Calculated properties

crystal; symmetry; theory; calculated widest DOS gap near the Fermi level EF [eV]; calculated E_gap (HOMO-LUMO) [eV]
YSiO; R3̄m, No. 166; HSE06; 1.161; 1.161